compound & symmetry & functional & result & measured \\
\hline
ReAl2 & P63/mmc & PET-OMat-S (machine-learned potential) & wavenumber of the lowest-lying optical phonon at the Brillouin zone centre (negative if imaginary) 111.2 1/cm & - \\
A15 GeMo$_{3}$ & - & DFT-PBE & computed band-gap energy 0.00 eV & band gap = 0 eV (A15, a metal, no gap) \\